Calculated properties

A Sb dopant on a Pb site (Sb_Pb) in lead scandium tantalate [Amm2] (site fraction 1/6) was studied in RPBE (remark: doubtful: it includes the strain energy of another functional's geometry), where its substitution energy equals 1.7 eV.
A Cd dopant on an In site (Cd_In) in L12 InAg3 (site fraction 1/8) was studied in PET-OMAD-S (machine-learned potential), where its substitution energy equals -0.1 eV.
Within DFT-PBE, an Al dopant on a Sn site (Al_Sn) in PtSnSe4 [P-3m1] (site fraction 1/4) (remark: doubtful: it includes the strain energy of another functional's geometry) is found to have a substitution energy of -1.1 eV.
Within PET-MAD-S 1.6 (machine-learned potential), a Nb dopant on a Zr site (Nb_Zr) in Mo2ZrHf3N6 [R3] (site fraction 1/4) is found to have a substitution energy of 0.5 eV.
Within DFT-PBEsol, Te substituting for Cl in CsRbCl2 [P4/mmm] (1 in 16) is found to have a substitution energy of 3.7 eV.
A Tl dopant on a Cs site (Tl_Cs) in CLYC (CLYC) (site fraction 1/8) was studied in PBEsol+SOC (remark: doubtful: it includes the strain energy of another functional's geometry), where its substitution energy equals 2.7 eV.
I substituting for Te (site 1 of 3) in a sheet of Sb4S3Te3 (1 in 6) was studied in r2SCAN+D4 (remark: doubtful: it includes the strain energy of another functional's geometry), where its substitution energy equals 0.3 eV.
Within DFT-PBEsol, a Cl dopant on an O site (Cl_O) (next to 3 Mg and 3 Zn) in ZnMgO2 [C2/m] (site fraction 1/16) is found to have a substitution energy of 4.8 eV.
A Mo dopant on a Hf site (Mo_Hf) in Hf2Al4C5 [C2/m] (site fraction 1/6) was studied in LAK (remark: doubtful: it includes the strain energy of another functional's geometry), where its substitution energy equals 2.6 eV.
A Cl dopant on a S site (Cl_S) (next to 3 In) in GaInSSe [R3m] (site fraction 1/8) was studied in rev-vdW-DF2, where its substitution energy equals 0.6 eV.
An As dopant on a Se site (As_Se) (site 4 of 10) in HgZn3Cd8S2Se10 [P1] (site fraction 1/10) was studied in DFT-PBE, where its substitution energy equals 1.7 eV.
Nb substituting for W in WMoS2Se2 [P-6m2] (1 in 4) was studied in PBE+D3(BJ), where its substitution energy equals -0.6 eV.
Within MACE-MPA-0 (machine-learned potential), Cr substituting for Mo (next to 6 Se) in MoSeTe [P-6m2] (1 in 8) (remark: doubtful: it includes the strain energy of another functional's geometry) is found to have a substitution energy of 1.2 eV.
A Br dopant on a Te site (Br_Te) in Ga4TeSeS2 [P3m1] (site fraction 1/4) was studied in PBE+D3(BJ), where its substitution energy equals -0.2 eV.
Sb substituting for W (site 2 of 2) in NbW2MoSe8 [P3m1] (1 in 8) was studied in DFT-r2SCAN (remark: doubtful: it includes the strain energy of another functional's geometry), where its substitution energy equals 4.4 eV.
Ni substituting for Mo in Mo [Im-3m] (1 in 32) was studied in DFT (LDA) (remark: doubtful: it includes the strain energy of another functional's geometry), where its substitution energy equals 0.8 eV.
Within PET-OMat-S (machine-learned potential), Mn substituting for Os in orthorhombic OsB2 [Pmmn] (1 in 8) is found to have a substitution energy of -0.6 eV.
Within SevenNet-l3i5 (machine-learned potential), I substituting for Se in antifluorite Li2Se [Fm-3m] (1 in 16) is found to have a substitution energy of 0.7 eV.
P substituting for Si (next to 1 Ge and 3 Si) in GeSi3 [P3m1] (1 in 27) was studied in RPBE (remark: doubtful), where its substitution energy equals 0.4 eV.
Within DFT (LDA), P substituting for S (next to 1 Mo and 2 W) in WMoSSe3 [Cm] (1 in 4) (remark: doubtful: it includes the strain energy of another functional's geometry) is found to have a substitution energy of 1.7 eV.
Within vdW-DF-cx, Zr substituting for Ga in Sc2GaN3 [I4/mmm] (1 in 5) (remark: doubtful: it includes the strain energy of another functional's geometry) is found to have a substitution energy of -3.9 eV.
Within DFT (LDA), an I dopant on a Se site (I_Se) in β-indium monoselenide (site fraction 1/16) (remark: doubtful: it includes the strain energy of another functional's geometry) is found to have a substitution energy of 0.3 eV.
A Zr dopant on an Y site (Zr_Y) in Ru3YB2 [Cmmm] ((10-10)-oriented, in-plane biaxial strain of -1.6%, 1 of 6 sites doped) was studied in PET-OMAD-S (machine-learned potential), where its substitution energy equals 0.1 eV.
A Cl dopant on a Te site (Cl_Te) (site 3 of 6) in BiSb3Te6 [P1] (site fraction 1/18) was studied in PET-OMat-S+D3(BJ) (machine-learned potential), where its substitution energy equals -1.1 eV.
Si substituting for Al (next to 10 Al and 3 Co) in Co2Al5 [P63/mmc] (1 in 20) was studied in DFT (LDA) (remark: doubtful: it includes the strain energy of another functional's geometry), where its substitution energy equals 0.4 eV.
Sb substituting for Se (site 1 of 3) in SnPt2Se6 [P-3m1] (1 in 24) was studied in DFT-PBE (remark: doubtful: it includes the strain energy of another functional's geometry), where its substitution energy equals 0.5 eV.
Within DFT-r2SCAN, an O dopant on a N site (O_N) in Zr3CN [R3c] (site fraction 1/6) is found to have a substitution energy of -2.1 eV.
Within DFT-r2SCAN, an Y dopant on a Tb site (Y_Tb) in Co4LaTb [F-43m] (site fraction 1/4) (remark: doubtful: it includes the strain energy of another functional's geometry) is found to have a substitution energy of -0.2 eV.
An As dopant on a Ge site (As_Ge) in Pd2CaGe2 [I4/mmm] (site fraction 1/10) was studied in SevenNet-0 (machine-learned potential), where its substitution energy equals -0.3 eV.
An In dopant on a Sn site (In_Sn) (next to 3 Ge and 1 Si) in Sn2SiGe3 [P3m1] (site fraction 1/8) was studied in DFT-PBEsol, where its substitution energy equals 0.3 eV.
Within MACE-MPA-0+D3(BJ) (machine-learned potential), a Pb dopant on an Al site (Pb_Al) (next to 3 As and 1 Sb) in Al4GaAs3Sb2 [Cm] (site fraction 1/12) is found to have a substitution energy of 1.4 eV.
A Bi dopant on a Te site (Bi_Te) (next to 1 Ti and 2 V) in a sheet of VTiTe4 (site fraction 1/24) was studied in PET-OMat-S (machine-learned potential), where its substitution energy equals 1.2 eV.